DFT results

| Compound | System | Theory | Remark | Sphere-projected s population difference for the same atom (defective minus defect-free) |
|---|---|---|---|---|
| amorphous In-Zn oxide (In:Zn = 1:5) | Zn atom (with a share of the trapped electrons; neighbours O at 1.86, 1.92 and 1.93 Å; nearest metal Zn at 2.81 Å; 3.41 Å from the defect) at an O vacancy (charge 0; the missing O was bonded to 4 Zn; nearest metals Zn at 1.6 Å, Zn at 1.7 Å, Zn at 1.8 Å, Zn at 2.0 Å and Zn at 3.4 Å) | r²SCAN | a learned potential made the glass | 0.06 |
| amorphous In-Ga-Zn oxide (In:Ga:Zn = 2:1:3) | Zn atom (with a share of the trapped electrons; neighbours O at 2.02, 2.08 and 2.10 Å; nearest metal Zn at 2.43 Å; 1.63 Å from the defect) at an O vacancy (charge 0; the missing O was bonded to 1 In, 1 Ga and 2 Zn; nearest metals Zn at 1.6 Å, Zn at 1.6 Å, In at 2.0 Å, Ga at 2.3 Å and Zn at 3.3 Å) | r²SCAN | a learned potential made the glass | 0.09 |
| amorphous mixed oxide of indium, gallium and zinc in the atomic proportions 1:1:2 | In atom (with a share of the trapped electrons; neighbours O at 2.17, 2.20 and 2.36 Å; nearest metal Zn at 2.91 Å; 2.06 Å from the defect) at an O vacancy holding one H (charge -1; as H on metal; the missing O was bonded to 2 In and 2 Zn; nearest metals Zn at 1.7 Å, Zn at 2.0 Å, In at 2.1 Å, In at 2.1 Å and In at 3.1 Å) | r²SCAN | a learned potential made the glass; it may ionize in a larger cell; metals trap two of the electrons, and in HSE06 such forms are almost never as stable as charge +1 | 0.21 |
| amorphous In-Ga-Zn oxide (In:Ga:Zn = 3:1:1) | In atom (with a share of the trapped electrons; neighbours O at 2.13, 2.24, 2.25, 2.26 and 2.31 Å; nearest metal In at 2.89 Å; 2.47 Å from the defect) at an O vacancy holding one H (charge -1; as H on metal; the missing O was bonded to 4 In; nearest metals In at 2.1 Å, In at 2.1 Å, In at 2.5 Å, In at 2.6 Å and In at 2.8 Å) | r²SCAN | a learned potential made the glass; it may ionize in a larger cell; metals trap two of the electrons, and in HSE06 such forms are almost never as stable as charge +1 | 0.07 |
| amorphous Ga-Zn oxide (Ga:Zn = 1:1) | Zn atom (with a share of the trapped electrons; neighbours O at 1.92, 2.05 and 2.29 Å; nearest metal Ga at 2.33 Å; 4.18 Å from the defect) at interstitial H (charge -1; as a hydroxyl; nearest metals Zn at 2.4 Å, Zn at 2.4 Å, Zn at 2.5 Å, Zn at 2.6 Å and Ga at 2.7 Å) | r²SCAN | a learned potential made the glass; metals trap two of the electrons; includes a lasting rearrangement of the glass | 0.10 |
| non-crystalline Ga-Zn oxide of metal composition Ga:Zn = 5:1 | Ga atom (with a share of the trapped electrons; neighbours O at 1.92, 1.92, 1.93 and 2.33 Å; nearest metal Ga at 2.41 Å; 1.76 Å from the defect) at an O vacancy (charge 0; the missing O was bonded to 3 Ga and 1 Zn; nearest metals Ga at 1.4 Å, Ga at 1.8 Å, Zn at 2.6 Å, Ga at 2.8 Å and Ga at 3.5 Å) | r²SCAN | a learned potential made the glass; includes a lasting rearrangement of the glass | 0.11 |
| amorphous In-Ga oxide (In:Ga = 1:1) | Ga atom (with a share of the trapped electrons; neighbours O at 1.85, 1.89 and 1.96 Å; nearest metal In at 2.63 Å; 1.43 Å from the defect) at an O vacancy (charge 0; the missing O was bonded to 1 In and 2 Ga; nearest metals Ga at 1.4 Å, In at 1.9 Å, Ga at 2.2 Å, In at 3.6 Å and Ga at 3.7 Å) | r²SCAN | a learned potential made the glass | 0.10 |
| amorphous In-Zn oxide (In:Zn = 1:2) | Zn atom (with a share of the trapped electrons; neighbours O at 1.96, 2.04 and 2.17 Å; nearest metal Zn at 2.48 Å; 4.04 Å from the defect) at interstitial H (charge -1; as a hydroxyl; nearest metals Zn at 2.5 Å, Zn at 2.6 Å, Zn at 2.6 Å, In at 2.7 Å and In at 2.7 Å) | r²SCAN | a learned potential made the glass; it may ionize in a larger cell; metals trap two of the electrons, and in HSE06 such forms are almost never as stable as charge +1; includes a lasting rearrangement of the glass | 0.09 |
| amorphous mixed oxide of indium, gallium and zinc in the atomic proportions 5:1:6 | In atom (with a share of the trapped electrons; neighbours O at 2.08, 2.16 and 2.19 Å; H at 2.24 Å; nearest metal Zn at 2.56 Å; 1.97 Å from the defect) at an O vacancy with one H 3.7 Å away (charge -1; as H on metal; the missing O was bonded to 2 In and 2 Zn; the metals nearest to the vacant site are Zn at 1.8 Å, In at 2.0 Å, Zn at 2.3 Å, In at 2.7 Å and In at 3.4 Å) | r²SCAN | a learned potential made the glass; it may ionize in a larger cell; metals trap two of the electrons, and in HSE06 such forms are almost never as stable as charge +1 | 0.12 |
| amorphous mixed oxide of indium, gallium and zinc in the atomic proportions 2:1:2 | Ga atom (with a share of the trapped electrons; neighbours O at 1.86, 1.90 and 1.93 Å; nearest metal Ga at 2.39 Å; 2.55 Å from the defect) at interstitial H (charge -1; as a hydroxyl; nearest metals Ga at 2.3 Å, Ga at 2.5 Å, Ga at 2.6 Å, Zn at 2.6 Å and In at 2.6 Å) | r²SCAN | a learned potential made the glass; metals trap two of the electrons, and in HSE06 such forms are almost never as stable as charge +1; includes a lasting rearrangement of the glass | 0.10 |
| amorphous Ga-Zn oxide (Ga:Zn = 1:2) | Zn atom (with a share of the trapped electrons; neighbours O at 1.94, 1.98 and 2.00 Å; nearest metal Zn at 2.50 Å; 1.76 Å from the defect) at an O vacancy with one H 3.9 Å away (charge -1; as H on metal; the missing O was bonded to 4 Zn; the metals nearest to the vacant site are Zn at 1.6 Å, Zn at 1.8 Å, Zn at 1.9 Å, Zn at 2.1 Å and Zn at 2.9 Å) | r²SCAN | a learned potential made the glass; it may ionize in a larger cell; metals trap two of the electrons, and in HSE06 such forms are almost never as stable as charge +1 | 0.07 |
| amorphous In-Ga-Zn oxide (In:Ga:Zn = 1:4:1) | In atom (with a share of the trapped electrons; neighbours O at 2.19 and 2.22 Å; nearest metal Ga at 3.28 Å; 2.49 Å from the defect) at an O vacancy holding one H (charge -1; as H on metal; the missing O was bonded to 1 In and 2 Ga; nearest metals Ga at 1.8 Å, Ga at 2.0 Å, In at 2.5 Å, Zn at 3.3 Å and Ga at 3.4 Å) | r²SCAN | a learned potential made the glass; it may ionize in a larger cell; metals trap two of the electrons, and in HSE06 such forms are almost never as stable as charge +1 | 0.40 |